DFT-LDA run on tetragonal Co2GeRuSi2 [P4mm] finished: net magnetic moment μ = 0.00 Bohr magnetons per atom
optPBE-vdW run on cubic AgBr6Fr2Mo [Fm-3m] finished: net magnetic moment μ = 0.30 Bohr magnetons per atom
DFT (r2SCAN) run on NbAg2Cu [P4/mmm] finished: net magnetic moment μ = 0.73 Bohr magnetons per atom
PBEsol+SOC run on cubic CRh3Sm [Pm-3m] finished: net magnetic moment μ = 1.02 Bohr magnetons per atom